According to B3LYP-D4/C-PCM with no outer waters, aqueous [Pt(C2H3N3)2(H2O)2]²⁺ (square planar, singlet, ligand bound by 2 ring N, protonated at ring N ×2; ligand, in any protonation state: 1,2,4-triazole) has a largest harmonic wavenumber of 3767 cm-1.